Calculated properties

We ran r²SCAN ΔSCF on r²SCAN+rVV10 geometries on a surface Hf atom (bonded to 6 O, and to O of the adsorbate; 1.1 Å below the adsorbate-free surface's top heavy atom) beside intact adsorbed acetylacetone (enol) on hydroxyl-covered monoclinic HfO2(001) with a bridging OH density of 7.6 × 10¹⁴ cm⁻² (at a coverage of 0.95/nm²) (remark: its lab check passed, but had no case like this; its calibration, in a metal, may not carry over; at best metastable, as a reacted form is lower; less sure for a transition metal in a compound) and found that its Hf 4f7/2 core-level binding energy (CLBE, from the surface's pre-adsorption vacuum level, aligned to one measured peak) is 21.41 eV.